{"compound": "4H-SiC", "space_group": "P63mc", "system": "vanadium (V, which isn't a vacancy) on Si's site next to interstitial F, 4H polytype, charge +2, on the Si site with 4 C at 1.88 to 1.89 Å, atom: V with 1 F at 1.88 Å, 4 C at 1.92 to 2.05 Å and 3 Si at 2.51 to 2.52 Å, part of the defect", "method": "PBEsol ΔSCF on r²SCAN geometries", "remark": "such values missed their lab check, which had only other elements; less sure, as charge may have moved towards the hole", "V 2p core-level binding-energy shift relative to vanadium (V) on the Si site at charge +1 [eV]": 0.43}